Simulation summary

We ran r²SCAN on a germanium-for-indium substitution (Ge_In) (10-fold site) in Ba-Rh-In compound BaRh₂In₉ in P6/mmm, No. 191 (1 in 18) and found that its substitution energy is 0.76 eV.
When a neutral Pd interstitial in Ba4PdSeI2 in P2/m (32-atom cell) is calculated with r²SCAN, the density of states within about 0.4 eV of the Fermi level is 0.599 states/eV per atom.
When the Pt-Ni-Cu compound PtNi₂Cu₄ in R3m, No. 160 is calculated with vdW-DF2, the density of states within about 0.4 eV of the Fermi level is 0.769 states/eV per atom and the largest spin moment on one atom is 0.002 μB.
When a rhodium-for-zinc substitution (Rh_Zn) in zinc metagermanate ilmenite (1 in 8) is calculated with GGA-PBEsol, the calculated widest gap near the Fermi level is 1.317 eV and the calculated gap between filled and empty levels is 0.000 eV.
When ScIBr in P21/m is calculated with rVV10 (remark: without LO-TO splitting), the top optical phonon is 251 cm⁻¹.
When Ge substituting for Se in wurtzite MgSe in P63mc (1 in 24) is calculated with r2SCAN+rVV10, the net spin moment of the cell is 2 μB and the largest spin moment on one atom is 0.704 μB.
Experiment gives Ta3Al (phase not stated) a formation enthalpy of -37.2 kJ/mol (298 K, Knudsen effusion mass spectrometry). When the Ta-Al compound Ta₃Al in Cmcm, No. 63 is calculated with optB88-vdW (remark: doubtful: it includes the strain energy of another functional's geometry), the energy of formation is -0.14 eV per atom.
We ran r²SCAN on a neutral vacant gold site (Va_Au) in Ba₂AgAuAs₂ (barium silver gold arsenide) in P-6m2, No. 187 (24-atom cell) and found that its density of states within about 0.4 eV of the Fermi level is 0.191 states/eV per atom.
We ran HSE on L21 YAg₂In(110) surface (9.7 Å film) and found that its density of states within about 0.2 eV of the Fermi level is 0.449 states/eV per atom.
When an antimony-for-germanium substitution (Sb_Ge) (site 1 of 2) in Y₈Ge₅Sn in I-4, No. 82 (1 in 10) is calculated with r²SCAN, the density of states within about 0.4 eV of the Fermi level is 0.522 states/eV per atom.
We ran HSE on the (001) surface of SnN2 in Pa-3 (5.1 Å film) and found that its surface energy is 1.56 J/m².
When the (010) face of barium azide (BaN₆) in P2₁/m, No. 11 (10.8 Å film) is calculated with LAK, the electron affinity is 1.16 eV.
When La substituting for Y (next to 8 Mg and 6 Y) in SrMg5Y4 in P4/mmm (1 in 16) is calculated with r²SCAN, the substitution energy is 0.07 eV.
We ran r2SCAN+D3(BJ) on a nitrogen-for-oxygen substitution (N_O) (1-fold site) in AgCrO₃F in C2/m, No. 12 (8.33% N) and found that its lattice constant a is 9.129 Å, its lattice constant b is 7.587 Å, its lattice constant c is 4.862 Å, its mean distance from the doped site to its nearest neighbour is 1.663 Å and its change in volume per atom is -0.145 %.
We ran GGA-PBEsol on the (010) face of cerium monosilicide (CeSi) in Pnma, No. 62 (5.8 Å film) and found that its mean distance to the nearest neighbour is 2.699 Å, its distance between the film's outermost nuclei is 3.924 Å and its shortest distance between two atoms is 2.386 Å.
When the (010) surface of Ta5Co in Cmmm (13.3 Å film) is calculated with HSE, the density of states within about 0.2 eV of the Fermi level is 0.698 states/eV per atom.
When La3AlTl3Sn2 in Cm is calculated with r²SCAN, the energy of formation is -0.58 eV per atom.
We ran HSE on a neutral hydrogen interstitial defect (Hᵢ) in orthorhombic bismuth trifluoride (32-atom cell) and found that its largest shift of a host atom is 1.012 Å.
We ran PBEsol+SOC on a (001) thin film of Fe-Al compound Fe₄Al₃ (about 10 Å thick ({100} on the underlying cubic axes), with Si for the outermost Al) and found that its density of states within about 0.2 eV of the Fermi level is 0.595 states/eV per atom, its largest spin moment on one atom is 2.049 μB and its largest orbital moment on one atom, in size is 0.053 μB.
We ran MGGAC on the (100) face of Pd₈Au₂Te (palladium gold telluride) in C2/m, No. 12 (20.6 Å film) and found that its work function is 5.02 eV.
We ran r²SCAN on a neutral bromine-on-thallium antisite defect (Br_Tl) in Tl₂PdBr₄ (thallium palladium bromide) in P4/mmm, No. 123 (28-atom cell) and found that its mean outward shift of the defect site's first shell of neighbours is 0.106 Å and its largest shift of a host atom is 0.122 Å.
We ran GGA-PBEsol on Zn substituting for Cu in CuSn2S4 in I41/amd (1 in 4) and found that its substitution energy is -0.19 eV.
We ran HSE on an arsenic-for-selenium substitution (As_Se) in Bi₂S₂Se in Immm, No. 71 (20% As) (remark: doubtful: the cells may differ in a second way, such as a distortion that only some of them made, so their differences needn't come from the stated change) and found that its calculated widest gap near the Fermi level is 0.993 eV and its calculated gap between filled and empty levels is 0.993 eV.
When the (100) face of TiCo₂NiSi₂ (titanium cobalt nickel silicide) in Pmn2₁, No. 31 (7.2 Å film) is calculated with OFR2, the density of states within about 0.2 eV of the Fermi level is 0.717 states/eV per atom.
When LaPdGeN in P4/nmm, No. 129 is calculated with GGA-PBEsol, the volume is 17.1 Å³ per atom.
We ran r2SCAN+SOC on Sb substituting for Te (next to 4 Zn) in Mg2Zn4Se3Te3 in Cm (1 in 9) (remark: doubtful) and found that its substitution energy is 1.65 eV.
We ran GGA-PBEsol on an arsenic-for-tin substitution (As_Sn) in K₂NbSnO₆ (potassium niobium tin oxide) in Fm-3m, No. 225 (1 in 4) and found that its substitution energy is 0.42 eV.
When a strontium-for-magnesium substitution (Sr_Mg) in magnesium tetraboride (MgB₄) in Pnma, No. 62 (1 in 8) is calculated with HSE, the calculated widest gap near the Fermi level is 0.645 eV and the calculated gap between filled and empty levels is 0.645 eV.
When an antimony-for-selenium substitution (Sb_Se) in Be₃ZnS₃Se in R3m, No. 160 (1 in 4) is calculated with HSE, the calculated widest gap near the Fermi level is 0.710 eV and the calculated gap between filled and empty levels is 0.000 eV.
When the (10-11) face of Mo-Pd compound MoPd₄ in R-3m, No. 166 (7.1 Å film) is calculated with HSE (remark: doubtful), the density of states within about 0.2 eV of the Fermi level is 0.928 states/eV per atom.
When the Y-Pt-Ga-Sn compound Y₄Pt₄GaSn₅ in P1, No. 1 is calculated with r²SCAN, the volume is 21.8 Å³ per atom.
When a (110) thin film of Y₅PdTe₄ (yttrium palladium telluride) (about 13 Å thick (on the ordered crystal's own axes), with Se for the outermost Te) is calculated with HSE, the calculated band gap is 0.00 eV.